Calculated properties

* ordered Hg<sub>0.5</sub>Cd<sub>0.5</sub>S<sub>2</sub>C<sub>2</sub>N<sub>2</sub> in I-4, #82: r2SCAN G-modulus 4.5 GPa, E 11.6 GPa, Poisson coefficient 0.29, theoretical density 3.16 g/cm^3, bulk modulus (K) 7.4 GPa, universal anisotropy factor A<sub>U</sub> 1.6 [observed: density 3.3 g/cm³ (single crystal, measured density)]
* CeCo2Ge2 in I4/mmm: r2SCAN G-modulus 64.9 GPa, E 163 GPa, Poisson coefficient 0.26, theoretical density 8.10 g/cm^3, bulk modulus (K) 111 GPa, universal anisotropy factor A<sub>U</sub> 0.04
* ScPdAl in Pnma: r2SCAN G-modulus 31.1 GPa, E 85.6 GPa, Poisson coefficient 0.38, theoretical density 5.62 g/cm^3, bulk modulus (K) 115 GPa, universal anisotropy factor A<sub>U</sub> 2.8
* Sc<sub>4</sub>MgHf in P4/mmm, #123: r2SCAN G-modulus 35.6 GPa, E 89.2 GPa, Poisson coefficient 0.25, theoretical density 4.42 g/cm^3, bulk modulus (K) 59.8 GPa, universal anisotropy factor A<sub>U</sub> 1.4
* AgSc<sub>5</sub>Te<sub>8</sub> in F-43m, #216: r2SCAN+rVV10 G-modulus 13.2 GPa, E 36.4 GPa, Poisson coefficient 0.38, theoretical density 5.12 g/cm^3, bulk modulus (K) 51.6 GPa, universal anisotropy factor A<sub>U</sub> 0.65
* La<sub>2</sub>YAl in P4/mmm, #123: r2SCAN G-modulus 30.9 GPa, E 74.3 GPa, Poisson coefficient 0.20, theoretical density 5.49 g/cm^3, bulk modulus (K) 41.6 GPa, universal anisotropy factor A<sub>U</sub> 0.26
* Y3AlO in Pm-3m: r2SCAN G-modulus 54.5 GPa, E 136 GPa, Poisson coefficient 0.25, theoretical density 4.89 g/cm^3, bulk modulus (K) 89.3 GPa, universal anisotropy factor A<sub>U</sub> 0.00
* SrZn<sub>2</sub> in P6<sub>3</sub>/mmc, #194: r2SCAN G-modulus 22.9 GPa, E 57.9 GPa, Poisson coefficient 0.26, theoretical density 5.44 g/cm^3, bulk modulus (K) 40.0 GPa, universal anisotropy factor A<sub>U</sub> 0.30
* Y<sub>2</sub>BiP in R-3m, #166: r2SCAN+rVV10 G-modulus 45.9 GPa, E 114 GPa, Poisson coefficient 0.24, theoretical density 6.53 g/cm^3, bulk modulus (K) 74.6 GPa, universal anisotropy factor A<sub>U</sub> 0.85
* Pb<sub>2</sub>EuAl<sub>3</sub>O<sub>8</sub> in Pn-3m, #224: r2SCAN G-modulus 48.9 GPa, E 127 GPa, Poisson coefficient 0.30, theoretical density 6.02 g/cm^3, bulk modulus (K) 103 GPa, universal anisotropy factor A<sub>U</sub> 0.59
* Y3Zn2Ge4 in C2/m: r2SCAN G-modulus 45.1 GPa, E 114 GPa, Poisson coefficient 0.27, theoretical density 6.27 g/cm^3, bulk modulus (K) 81.1 GPa, universal anisotropy factor A<sub>U</sub> 0.52
* NbRu<sub>2</sub>Au in P4/mmm, #123: r2SCAN G-modulus 147 GPa, E 372 GPa, Poisson coefficient 0.27, theoretical density 13.5 g/cm^3, bulk modulus (K) 264 GPa, universal anisotropy factor A<sub>U</sub> 0.54
* RbMnTe<sub>2</sub> in I-4m2, #119: r2SCAN+rVV10 G-modulus 10.0 GPa, E 26.4 GPa, Poisson coefficient 0.32, theoretical density 4.76 g/cm^3, bulk modulus (K) 25.1 GPa, universal anisotropy factor A<sub>U</sub> 2.2
* NiGa2O4 in P4122: r2SCAN+U G-modulus 93.3 GPa, E 244 GPa, Poisson coefficient 0.31, theoretical density 6.16 g/cm^3, bulk modulus (K) 213 GPa, universal anisotropy factor A<sub>U</sub> 0.36
* SrAg2O3 in Pmmn: r2SCAN G-modulus 23.6 GPa, E 62.2 GPa, Poisson coefficient 0.32, theoretical density 6.33 g/cm^3, bulk modulus (K) 50.6 GPa, universal anisotropy factor A<sub>U</sub> 2.2
* Sc<sub>5</sub>Co<sub>2</sub>Au in I4/mcm, #140: r2SCAN G-modulus 13.9 GPa, E 39.4 GPa, Poisson coefficient 0.42, theoretical density 5.93 g/cm^3, bulk modulus (K) 80.9 GPa, universal anisotropy factor A<sub>U</sub> 4.1
* CrMn<sub>2</sub>SnN in P4/mmm, #123: r2SCAN G-modulus 62.4 GPa, E 155 GPa, Poisson coefficient 0.24, theoretical density 7.04 g/cm^3, bulk modulus (K) 98.8 GPa, universal anisotropy factor A<sub>U</sub> 0.07
* Zr<sub>2</sub>Pt<sub>2</sub>Au in P4/mbm, #127: r2SCAN G-modulus 54.9 GPa, E 149 GPa, Poisson coefficient 0.36, theoretical density 13.6 g/cm^3, bulk modulus (K) 171 GPa, universal anisotropy factor A<sub>U</sub> 0.23
* Y<sub>6</sub>CoRh<sub>5</sub> in Cmmm, #65: r2SCAN G-modulus 42.9 GPa, E 114 GPa, Poisson coefficient 0.32, theoretical density 7.70 g/cm^3, bulk modulus (K) 108 GPa, universal anisotropy factor A<sub>U</sub> 0.05
* NaPt3B in P6/mmm: r2SCAN G-modulus 41.7 GPa, E 116 GPa, Poisson coefficient 0.39, theoretical density 13.9 g/cm^3, bulk modulus (K) 172 GPa, universal anisotropy factor A<sub>U</sub> 8.1
* Sc3Ru4Sn in R-3m: r2SCAN G-modulus 72.8 GPa, E 190 GPa, Poisson coefficient 0.31, theoretical density 8.39 g/cm^3, bulk modulus (K) 166 GPa, universal anisotropy factor A<sub>U</sub> 0.07
* LiB<sub>6</sub>O<sub>9</sub>F in Pna2<sub>1</sub>, #33: r2SCAN G-modulus 21.1 GPa, E 52.3 GPa, Poisson coefficient 0.24, theoretical density 2.21 g/cm^3, bulk modulus (K) 30.9 GPa, universal anisotropy factor A<sub>U</sub> 3.3
* Sn<sub>2</sub>SiS<sub>4</sub> in P2<sub>1</sub>/c, #14: r2SCAN+rVV10 G-modulus 13.4 GPa, E 33.3 GPa, Poisson coefficient 0.24, theoretical density 3.83 g/cm^3, bulk modulus (K) 21.1 GPa, universal anisotropy factor A<sub>U</sub> 0.34 [observed: density 3.869 g/cm³ (monoclinic, X-ray density)]
* Bi<sub>7</sub>Ta<sub>3</sub>O<sub>18</sub> in P1, #1: r2SCAN G-modulus 48.5 GPa, E 122 GPa, Poisson coefficient 0.25, theoretical density 9.28 g/cm^3, bulk modulus (K) 68.0 GPa, universal anisotropy factor A<sub>U</sub> 2.0 [observed: Bi7Ta3O18 (phase not stated): density 9.395 g/cm³ (from XRD lattice parameters)]